Calculated properties

| Crystal | Space group | Case | Functional | Remark | Result |
|---|---|---|---|---|---|
| Cu atom inserted into amorphous InGaZnO4 | - | Fermi level at mid-gap | r2SCAN+rVV10 on r2SCAN geometries | not checked against measurements; a learned potential made the glass | minimum-energy charge state q 2 e |
| reaction LaO⁺(g) → La(g) + O⁺(g) | - | - | ωB97M-V//ωB97X-D3(BJ) | not checked against measurements; includes a large, rough spin-orbit shift; an atom's spin-orbit lowering may be too small | energy of dissociation at 0 K 16.39 eV |
| a-SiBCN containing 8 at.% H (Si28B24N54C8H10 cell) | - | reaction B-N + H2 → B-H + H-N of one molecule with one B-N bond, at one 1.55 Å bond picked for a low transition state, with the attacked B bonded to 3 N, and the leaving N to 2 B and 1 Si at angles of 105° and 118° to the bond | r2SCAN+rVV10 | not checked against measurements; the glass is a bond-switching model; this glass's gap and easiest reactions may be those of defects | ΔE(free molecule + empty glass → pre-reaction complex) -0.16 eV |
| homogeneous gas reaction MoO2I2 + SiH2 → MoO2(SiH2I)I (bond insertion) | - | - | PW6B95-D3(BJ)//ωB97X-D3(BJ) | the same calculation in ωB97M-V missed its lab check on transition metals' reaction enthalpies; a species has a lower, rearranged form; the bond is only partly broken in the product | ΔH_r(T = 298 K) -199.4 kJ mol⁻¹ |
| hydroxylated alpha-Al2O3 (0001) surface with 15.3 bridging OH groups per square nanometre | - | reaction O-MoCl4* + H2O → O-MoCl3(OH)* + HCl (co-reactant's ligand exchange; following O-H* + MoCl5 → O-MoCl4* + HCl; the grafted Mo is bonded to one O of the surface), 1.37 nm² cell | r2SCAN+rVV10 | not checked against measurements | precursor-state adsorption energy before reaction (negative = bound) -0.76 eV; energy of reaction between isolated reactants and isolated products 0.23 eV; reaction energy from separated reactants to adsorbed products, before desorption -0.32 eV; E_des of the gaseous product 0.55 eV |
| Al(CH2CHCH2)Cl adsorbed on the Al/Ir-terminated IrAl(110) surface | - | - | rev-vdW-DF2 | - | total net Bader charge summed over the adsorbate atoms 0.49 e; change in work function due to adsorption of one adsorbate per 1.02 nm² -0.04 eV; ω_max of the adsorbate (harmonic) 3071 cm-1 |
| a-SiOCN containing 11 at.% H (Si40O40N18C10H14 cell) | - | reaction Si-C + H2 → Si-H + H-C of one molecule with one Si-C bond, at one 1.83 Å bond picked as typical, with the attacked Si bonded to 1 O, 1 N and 2 C, and the leaving C to 4 Si at angles of 105°, 107° and 117° to the bond | PBE0-D3(BJ) on r2SCAN+rVV10 geometries | barely checked against measurements; the glass is a bond-switching model; other bonds change too; probably about 0.2 eV too low, to judge by coupled cluster on molecules | barrier height ΔE‡ relative to the infinitely separated molecule and glass 3.10 eV; reaction barrier measured from the molecule's most stable state beside the bond 3.26 eV |
| SiBrCl3 adsorbate on the Si termination of HfSi(210) (axis convention b < c < a) | - | - | optB88-vdW//rev-vdW-DF2 | the same calculation in rev-vdW-DF2 missed its lab check | binding energy to the surface (negative if bound) -0.84 eV; E_form using HCl, SiH4, HBr and H2 gases as references -4.05 eV |
| amorphous In-Ga-Zn-O (In:Ga:Zn = 2:2:1) | - | In atom (bonded to 5 O at 2.06 to 2.20 Å) (the higher in coupling of 2 such), defect-free, quenched sample 5 | r2SCAN | such values missed their lab check, which had only other elements; a learned potential made the glass | indium-115 quadrupolar coupling C_Q 164 MHz; quadrupole asymmetry parameter η 0.68 |
| the aqueous equilibrium [Ga(C3H4N2)(H2O)5]³⁺ + C3H4N2 ⇌ [Ga(C3H4N2)2(H2O)4]³⁺ + H2O | - | ligand, in any protonation state: pyrazole | ωB97M-V/SMD//B3LYP-D4 with 12 explicit outer waters | this method missed its lab check; the method's mean absolute error on like measurements is 1.8 log units | log K for binding at 25 °C 2.9; ΔG°_rxn(25 °C) -16.7 kJ mol⁻¹ |
| diamond cubic Si | Fd-3m | interstitial C, charge +1, 1 unpaired electron, no free-carrier scattering | r2SCAN + T-matrix and Boltzmann transport | this method missed its lab check on dopants that give free carriers; leaves out scattering by the defect's spin or reorientation; rough, as it's largely extrapolated to long waves | κ_lat(300 K) at a defect concentration of 1×10²¹ cm⁻³ 29.2 W/(m·K) |
| the aqueous cleavage of the Si-N bond of Si(NH2)2(OH)-NH2 (a cluster model of silicon nitride) by acid hydrolysis with H3O⁺ | - | 3 further explicit waters, etchant at 1 mol/L, associative path | r2SCAN-D4/SMD//B3LYP-D4 | this method missed its lab check | Gibbs free energy of association of the separated reactants into the reactant complex at 25 °C -26.6 kJ mol⁻¹; ΔG_TS1 relative to the sum of the isolated reactants (Si–O bond making, T = 25 °C) -5.7 kJ mol⁻¹; ΔG(TS2, 3 H transfers) vs. separated reactants at 25 °C -20.5 kJ mol⁻¹; free energy of intermediate 2 (an adduct) with respect to the isolated reactants at 25 °C -90.3 kJ mol⁻¹; G(TS3, Si-N breaking) − ΣG(isolated reactants) at 25 °C -56.1 kJ mol⁻¹; product-complex free energy at 25 °C, referenced to the free reactants -135.7 kJ mol⁻¹ |